Computed values

r2SCAN predicts that V3Cr2W7 in Immm, orthorhombic (+1.2% (100) biaxial strain) has an a of 4.293 Å, a cell parameter along the b axis of 6.211 Å, a lattice parameter c of 13.15 Å, a density of 14.62 g/cm³, an average nearest-neighbor distance of 2.639 Å and a minimum first-shell coordination distance d_min of Cr of 2.638 Å. r2SCAN predicts that TaNbGe in Fmmm, orthorhombic (uniaxial strain ε = -1% along [001]) has an a of 5.305 Å, a cell parameter along the b axis of 8.760 Å, a lattice parameter c of 8.686 Å, a density of 11.40 g/cm³, an average nearest-neighbor distance of 2.664 Å and a minimum first-shell coordination distance d_min of Ta of 2.675 Å.